[DFT-PBEsol] VTaNbC3 (I4mm): lowest Γ-point phonon frequency excluding acoustic modes (imaginary reported as negative) = 157.7 cm-1
[PET-OMAD-S (machine-learned potential)] lanthanum nickel phosphide (LaNi2P2) (I4/mmm): Hill-averaged shear modulus G_H = 67.45 GPa, VRH Young's modulus = 170.3 GPa, elastic stiffness constant C11 = 251.3 GPa, elastic stiffness constant C12 = 84.36 GPa, elastic stiffness constant C13 = 83.24 GPa, elastic stiffness constant C33 = 129.4 GPa